Computed values

HSE run on Li3Pm2YS6 (C2/m) (remark: 4f levels left out) finished: theoretical least direct gap = 3.20 eV
r²SCAN run on Pd3PtZn6 intermetallic (P21/m) finished: resistivity times mean free path along worst axis = 24.2 ×10⁻¹⁶ Ω m²
r²SCAN run on NbZn5 intermetallic (Cmmm) finished: absorption of a small sphere in water (400 to 700 nm) = 11 μm²/μm³, absorption of a small sphere in water (700 to 1350 nm) = 6.0 μm²/μm³
r²SCAN run on Rh3PtBi4 (P2/m) finished: elastic constant (C44) = 29.8 GPa, elastic constant (C55) = 48.4 GPa, elastic constant (C66) = 49.3 GPa, elastic constant (C15) = -0.1 GPa, elastic constant (C25) = -1.6 GPa, elastic constant (C35) = 1.8 GPa